Calculated properties

Compound & Space group & System & measured & Method & Remark & Electron affinity [eV] \\
\hline
ullmannite-type IrBiSe & - & (0 0 1)-oriented surface, 12.6 Å slab & - & mTASK & - & 3.91 \\
Al3B2As5 & I-4m2, No. 119 & (1 0 0)-oriented surface, 3.7 Å slab & - & DFT (LDA) & - & 3.82 \\
ScSbSeTe2 & C2/m, No. 12 & nanosheet, 2-layer & - & DFT (LDA) & - & 4.41 \\
ZnTe & F-43m & (110) surface, 17.1 Å film & ZnTe (zincblende, F-43m): electron affinity 3.53 eV (300 K) & HSE06@PBE & - & 3.26 \\
ScSbS3 & P21/m, No. 11 & nanosheet, 2-layer & - & rev-vdW-DF2 & - & 4.98 \\
Fr2PdBr6 & Fm-3m, No. 225 & (1 1 1)-oriented surface, 18.6 Å slab & - & BEEF-vdW & - & 5.27 \\
LiBa2AgP2 & P-6m2, No. 187 & (11-20)-oriented surface, 4.4 Å slab & - & WC & - & 1.94 \\
NiBi2F8 & - & neutral V_F (next to 2 Ni) in a sheet, 33 atoms per supercell & - & r2SCAN+rVV10 & doubtful & 4.61 \\
N2S3Cl2 & P21, No. 4 & nanosheet, 3-layer & - & DFT (LDA) & doubtful & 4.38 \\
GaSe & - & S_Se (site 1 of 3) in a sheet, 1/18 substitution & - & HSEsol & - & 3.40 \\
Ca2RuH6 & Fm-3m, No. 225 & (1 1 1)-oriented surface, 16.4 Å slab & - & r2SCAN+D3(BJ)-ATM & - & 1.26 \\
WMoS2Se2 & P2/m, No. 10 & nanosheet, 2-layer & - & HSE06+D3 & - & 3.42 \\
Cu2SiS3 & Imm2, No. 44 & (1 0 0)-oriented surface, 10.9 Å slab & - & DFT-PBEsol & - & 4.77 \\
Rb2PtH6 & Fm-3m & (110) surface, 11.9 Å film & - & rVV10 & - & 1.81 \\
MgO & P63mc & (11-20) surface, 6.5 Å film & MgO (Fm-3m): electron affinity 1.2 eV & HISS & - & 1.89 \\
HgS & Pmmn & (100) surface, 8.4 Å film & - & hybrid DFT (HSE06) & - & 4.69 \\